rev-vdW-DF2 predicts that GeSSe (P2₁/c, no. 14) has a mean electron mass of 0.52 electron masses.
HSE12s gives FePd₂Zn (110) (P4/mmm, no. 123) (d_slab = 7.8 Å) (remark: doubtful: it includes the strain energy of another functional's geometry) a surface energy of 1.35 J/m².
r2SCAN+SOC predicts that La₂Zn₂Zr₃ (112̄0) (R3m, no. 160) (d_slab = 12.7 Å) has a density of states within about 0.2 eV of the Fermi level of 0.925 states/eV per atom.
LDA gives the (100) surface of HfO2 (Pmn21) (8.5 Å film) (remark: doubtful: it includes the strain energy of another functional's geometry) a surface energy of 2.15 J/m².
HSE06 gives AuCuIn₆La₂ (Amm2, no. 38) an energy of formation of -0.54 eV per atom.
HSE06 gives ordered AgCl₀.₅Br₀.₅ (100) (Fmm2, no. 42) (d_slab = 16.8 Å) a calculated smallest direct gap of 2.901 eV.
WC predicts that the (110) surface of Pt4Pd4Zn (I4/mmm) (11.6 Å film) has a calculated band gap of 0.00 eV.
r²SCAN gives Cs₂F₆Rh (P3̄m1, no. 164) a volume of 18.4 Å³ per atom.
r²SCAN gives Mo substituting for vanadium in TiAl3-type Pd₃V (20% Mo-doped) a lattice constant a of 3.859 Å, a lattice constant c of 7.822 Å, a mean distance from the doped site to its 12 nearest neighbours of 2.740 Å and a change in volume per atom of 0.664 %.
HSE06 gives Al₅NbRu₆ (001) (Immm, no. 71) (d_slab = 19.1 Å) a work function of 4.68 eV.
optB88-vdW predicts that AgInSn (112̄0) (R3m, no. 160) (d_slab = 6.7 Å) has a work function of 4.23 eV.
HSE06 gives In₂Rh₂Zn (100) (P4/mbm, no. 127) (d_slab = 6.5 Å) (remark: doubtful: it includes the strain energy of another functional's geometry) a surface energy of 1.79 J/m².
HISS predicts that a neutral Cd-on-Mg antisite (site 1 of 3) in Mg3CdZn3O7 (Cm) (28-atom cell) has a calculated widest gap near the Fermi level of 3.514 eV and a calculated gap between filled and empty levels of 3.514 eV.
r²SCAN predicts that B₂BaBiO₇Sb (R3, no. 146) has an energy of formation of -2.25 eV per atom.
N12 gives a neutral Ga antisite on the Au site (site 4 of 4) in Au₈Ga₂Mg (P1̄, no. 2) (supercell size: 33 atoms, reference: pure elements) (remark: doubtful: it includes the strain energy of another functional's geometry) a defect formation energy of 0.10 eV.
PBEsol predicts that HfMo₂N₄Ti (010) (C2/m, no. 12) (d_slab = 5.8 Å) has a work function of 3.20 eV.